{"compound": "trivanadium silicide", "space_group": "Pm-3n, cubic", "system": "vacancies created by randomly removing Si atoms, 6.2 per 100 lattice sites, or 25% of the Si sites, begun with parallel moments", "method": "GGA-PBEsol", "remark": "many defects may have changed form on relaxing", "closest Si···Si contact [Å]": 3.79, "minimum Si–V nearest-neighbor distance [Å]": 2.39, "closest V···V contact [Å]": 2.05}